Computed values

| Compound | Space group | Case | Functional | Calculated smallest valence-to-conduction band separation at the same k-point [eV] |
|---|---|---|---|---|
| Ba$_{3}$Gd$_{2}$P$_{4}$S$_{16}$ | Pbcn | - | PBE0 | 4.20 |
| Li$_{2}$SiO$_{3}$ | Cmc2$_{1}$ | with r2SCAN cell and atomic positions | r²SCAN0 | 8.66 |